Compound, Symmetry, System, Method, Remark, Result
alpha-quartz SiO2, -, "phosphorus–germanium complex (P_Si–Ge_Si), q = 0, S = 1/2, approximately C1 symmetry", DD-PBE0 on HSE06 geometries, this charge is never the stable one, combined contribution of all germanium atoms to the net spin magnetisation 0.51 electrons; combined contribution of all oxygen atoms to the net spin magnetisation 0.47 electrons; combined contribution of all phosphorus atoms to the net spin magnetisation 0.01 electrons; combined contribution of all silicon atoms to the net spin magnetisation 0.01 electrons
zinc-blende SiGe, F-43m, "interstitial H next to interstitial O, an ordered alloy, charge 0, spin 1/2, about Cs symmetry", r²SCAN on HSE06 geometries, this charge is never the stable one, combined contribution of all germanium atoms to the net spin magnetisation 0.66 electrons; combined contribution of all hydrogen atoms to the net spin magnetisation 0.01 electrons; combined contribution of all oxygen atoms to the net spin magnetisation 0.05 electrons; combined contribution of all silicon atoms to the net spin magnetisation 0.29 electrons
rutile GeO2, P42/mnm, "germanium vacancy defect (Vac_Ge), spin-1/2 center with charge -1, near-Cs symmetry", DFT-HSE06, the state is in doubt, combined contribution of all germanium atoms to the net spin magnetisation 0.00 electrons; combined contribution of all oxygen atoms to the net spin magnetisation 1.00 electrons
Si, -, "silicon–germanium complex (Si_i–Ge_Si), spin-1/2 center with charge -1, near-Cs symmetry", PBEsol on HSE06 geometries, probably depends on the cell's size; sensitive to the k-mesh, combined contribution of all germanium atoms to the net spin magnetisation 0.09 electrons; combined contribution of all silicon atoms to the net spin magnetisation 0.91 electrons